Q: What does r2SCAN meta-GGA give for vacancy-mediated Zr diffusion on the B sublattice in zinc-blende BAs [No. 216] (-2 charge state)?
A: The 3D migration barrier is 2.91 eV.

Task: estimate the r2SCAN meta-GGA result for vacancy-mediated Ag diffusion on the Ru sublattice in hcp Ru [No. 194].
Answer: 3D migration barrier 2.45 eV, highest transition-state energy among solute hops 1.41 eV, activation energy for diffusion (Ea) 4.90 eV, energy of vacancy formation 2.89 eV and dopant–vacancy binding energy (positive for a bound pair) 0.44 eV

Task: estimate the r2SCAN meta-GGA result for Ru_i diffusion in polar orthorhombic HfO2 [No. 29] (+2 charge state).
Answer: E_mig along [0 0 1] 3.60 eV, upper bound on the migration barrier in the (0 1 0) plane 4.07 eV and activation barrier for 3D migration (upper bound) 4.83 eV

Task: estimate the r2SCAN meta-GGA result for Br_i diffusion in corundum Al2O3 [No. 167] (+1 charge state).
Answer: 3D migration barrier 1.52 eV